Compound & Symmetry & System & Functional & Remark & Electron affinity (EA) [eV] \\
\hline
InSb$_{3}$Te$_{6}$ & Cm & 2D slab, number of layers: 2 & LDA & doubtful & 4.72 \\
2H-silicon carbide(10-10) & - & H-passivated thin film, t = 10.7 Å & PBEsol & - & 2.31 \\
Bi$_{4}$S$_{3}$Te$_{3}$ & C2/m & 2D slab, 1 monolayer & r²SCAN+D4 & - & 4.94 \\
BiBr$_{3}$I$_{3}$Sb & - & 2D slab & HSEsol & doubtful & 4.19 \\